VASP (PBEsol, Makov-Payne) run on threefold oxygen vacancy next to both dopants in (Ge, Sc) co-doped ZrO2 at Δμ(O) = −3.9 eV finished: optical depth of the first trapped electron = 2.59 eV, U_eff = -0.563 eV, E_bind = 1.37 eV